DFT results

| Formula | Space group | Theory | Average hole effective mass [m₀] |
|---|---|---|---|
| hexagonal Y₃AgSiSe₇ | P6₃ | r2SCAN+rVV10, without spin-orbit coupling, averaged at 300 K, over all directions | 0.91 |
| cubic Sr₂HfSiO₆ | Fm3̄m | r2SCAN, averaged at 300 K, over all directions | 1.85 |
| cubic As₂S₃ (arsenic trisulfide) | Ia3̄ | r2SCAN+rVV10, without spin-orbit coupling, averaged at 300 K, over all directions | 3.08 |
| rhombohedral LiSbO₃ (lithium antimonate) | R3c | r2SCAN+rVV10, averaged at 300 K | 2.78 |